r2SCAN-D4//ωB97X-D3(BJ) predicts that the gas-phase dissociative ionization e⁻ + MoH2F3 → MoHF3⁺ + H + 2 e⁻ (remark: not checked against measurements) has a reaction threshold energy from thermochemistry at 0 K of 11.13 eV.

ωB97M-V//ωB97X-D3(BJ) predicts that the gas-phase ion-pair formation e⁻ + LaCl2(NHMe) → LaCl2⁻ + NHMe⁺ (rearranged) + e⁻ (remark: not checked against measurements) has a reaction threshold energy from thermochemistry at 0 K of 8.66 eV.

B2GP-PLYP-D3(BJ)//ωB97X-D3(BJ) predicts that the appearance of Cl⁺ from gaseous RhCl2Br under electron impact (co-products: RhClBr + 2 e⁻) (remark: not checked against measurements; a ground state's spin is unsure) has a reaction threshold energy from thermochemistry at 0 K of 15.27 eV.

PBE0-D3(BJ)//ωB97X-D3(BJ) gives the gas-phase dissociative electron attachment e⁻ + Ga(NMe2)3 → Ga(NMe2)2⁻ + NMe2 (remark: not checked against measurements) a reaction threshold energy from thermochemistry at 0 K of 1.44 eV.

r2SCAN-D4//ωB97X-D3(BJ) gives the gas-phase ion-pair formation e⁻ + 2-C5F8 → CF3CFCCCF3⁺ + F⁻ + e⁻ (parent molecule: octafluoro-2-pentyne) (remark: not checked against measurements) a reaction threshold energy from thermochemistry at 0 K of 10.20 eV.

ωB97M-V//ωB97X-D3(BJ) predicts that the gas-phase ion-pair formation e⁻ + MeNH2 → CH3⁺ + NH2⁻ + e⁻ (parent molecule: methylamine) (remark: not checked against measurements) has a reaction threshold energy from thermochemistry at 0 K of 12.65 eV.

CCSD(T)//ωB97X-D3(BJ) predicts that cleavage of the MgH–vinyl bond upon electron attachment to the isolated molecule to give MgH and the C2H3⁻ anion (remark: not checked against measurements) has a reaction threshold energy from thermochemistry at 0 K of 2.43 eV.

PBE0-D3(BJ)//ωB97X-D3(BJ) gives the gas-phase dissociative electron attachment e⁻ + PhNMe2 → C8H10N (SMILES [CH2]N(C)c1ccccc1) + H⁻ (parent molecule: N,N-dimethylaniline) (remark: not checked against measurements) a reaction threshold energy from thermochemistry at 0 K of 3.08 eV.

ωB97M-V//ωB97X-D3(BJ) predicts that the appearance of Cl⁺ from gaseous NbF2Cl3 under electron impact (co-products: NbF2Cl2 + 2 e⁻) (remark: not checked against measurements) has a reaction threshold energy from thermochemistry at 0 K of 16.09 eV.

ωB97M-V//ωB97X-D3(BJ) predicts that the gas-phase dissociative ionization e⁻ + TeCl(NEtMe) → TeCl⁺ + NEtMe + 2 e⁻ (remark: not checked against measurements) has a reaction threshold energy from thermochemistry at 0 K of 10.79 eV.

CCSD(T)//ωB97X-D3(BJ) gives the gas-phase dissociative ionization e⁻ + Hdmap → (CH3)2NCH2CHCH3⁺ (rearranged) + OH + 2 e⁻ (parent molecule: 1-dimethylamino-2-propanol) a reaction threshold energy from thermochemistry at 0 K of 8.92 eV.

CCSD(T)//ωB97X-D3(BJ) gives the gas-phase dissociative electron attachment e⁻ + ZrMeCl → ZrCl + CH3⁻ (remark: not checked against measurements; a ground state's spin is unsure) a reaction threshold energy from thermochemistry at 0 K of 3.12 eV.

CCSD(T)//ωB97X-D3(BJ) gives the gas-phase dissociative ionization e⁻ + SiH2(NCMe) → SiH(NCMe)⁺ + H + 2 e⁻ (NCMe: acetonitrile) (remark: not checked against measurements) a reaction threshold energy from thermochemistry at 0 K of 9.33 eV.

ωB97M-V//ωB97X-D3(BJ) gives the reaction RhH(PF3)2(g) + e⁻ → RhH(PF3)⁺(g) + PF3⁻(g) + e⁻ (remark: not checked against measurements) a reaction threshold energy from thermochemistry at 0 K of 9.70 eV.

CCSD(T)//ωB97X-D3(BJ) predicts that the gas-phase dissociative electron attachment e⁻ + EtCp → C7H8⁻ (SMILES CCC1=CC=C[C]1) + H (parent molecule: ethylcyclopentadienyl radical) (remark: not checked against measurements) has a reaction threshold energy from thermochemistry at 0 K of 3.15 eV.

PBE0-D3(BJ)//ωB97X-D3(BJ) predicts that the reaction Ir(CO)(g) + e⁻ → Ir⁺(g) + CO(g) + 2e⁻ (remark: not checked against measurements; a ground state's spin is unsure) has a reaction threshold energy from thermochemistry at 0 K of 11.68 eV.